First-principles data

clean Al(110) surface after addition of 4.4 Cl/nm², recoil ejection of AlCl from the surface, kick along the outward normal to the group fragment of 1 Al and 1 Cl as a whole with ligands that it shared with its neighbours, which has 7 Al-Al, 1 Al-Cl and 1 Cl-Al bonds to the surface and whose Al lies 2.12 Å below the highest atom, 0.90 nm² cell at 0 K, one trajectory after a recoil of 3.208 eV / r²SCAN molecular dynamics / increase in potential energy at t = 186.82 fs: 2.29 eV / increase in potential energy at t = 241.36 fs: 2.57 eV
fluorinated monoclinic HfO2(-111), with 18.3 F per nm², after adding 6.1 HF per nm², one impact of a neutral 25 eV Ar atom, incident along the normal, on a line that passes 1.12 Å from H 2.2 Å below the top and 0.58 Å from O 2.9 Å below the top, slab at 0 K, depths below the host's highest atom, negative above it / r²SCAN molecular dynamics (remark: the total energy wasn't well conserved; one trajectory, not a mean) / increase in potential energy at t = 1.2 fs: -0.01 eV / increase in potential energy at t = 7.1 fs: 0.01 eV / increase in potential energy at t = 13 fs: 0.06 eV / increase in potential energy at t = 18.9 fs: 0.07 eV / increase in potential energy at t = 24.9 fs: 0.03 eV / increase in potential energy at t = 30.8 fs: 0.12 eV
rearranged form of amorphous Si3N4 with NH2 and NH, one impact of a neutral 5 eV O atom, incident along the normal, on a line that passes 1.12 Å from N 4.2 Å below the top and 0.41 Å from Si 5.2 Å below the top, slab at 0 K, depths below the host's highest atom, negative above it / r²SCAN molecular dynamics (remark: the total energy wasn't well conserved; one trajectory, not a mean; a learned potential made the glass) / increase in potential energy at t = 48.8 fs: -0.96 eV / increase in potential energy at t = 56.3 fs: -0.54 eV / increase in potential energy at t = 63.2 fs: 0.89 eV / increase in potential energy at t = 67.4 fs: 0.75 eV / increase in potential energy at t = 121.4 fs: 1.93 eV / increase in potential energy at t = 193.4 fs: 0.76 eV
Si(100)-(2×1), with one Br on each dimer atom, one impact of a neutral 50 eV Ar atom, incident at 30° from the normal, on a line that passes 1.73 Å from Br 2.1 Å above the top and 1.54 Å from Si 1.2 Å below the top, slab at 0 K, depths below the host's highest atom, negative above it / r²SCAN molecular dynamics (remark: one trajectory, not a mean) / increase in potential energy at t = 0.8 fs: -0.04 eV / increase in potential energy at t = 5 fs: 0.02 eV / increase in potential energy at t = 9.2 fs: 0.54 eV / increase in potential energy at t = 13.4 fs: 2.80 eV / increase in potential energy at t = 17.8 fs: 8.24 eV / increase in potential energy at t = 22.6 fs: 12.53 eV
Cl-covered Si0.5Ge0.5(100)(2×1) (two Cl per dimer, one on each atom), one impact of a neutral 25 eV Kr atom, incident along the normal, aimed at a point 0.1 Å from the highest Si atom, on a line that passes 0.64 Å from Cl 1.9 Å above the top and 0.10 Å from Si at the top, slab at 0 K, depths below the host's highest atom, negative above it / r²SCAN molecular dynamics (remark: one trajectory, not a mean) / increase in potential energy at t = 1.3 fs: -0.02 eV / increase in potential energy at t = 9.8 fs: 0.06 eV / increase in potential energy at t = 18.5 fs: 0.93 eV / increase in potential energy at t = 27.5 fs: 5.20 eV / increase in potential energy at t = 33.7 fs: 8.34 eV / increase in potential energy at t = 40.4 fs: 6.89 eV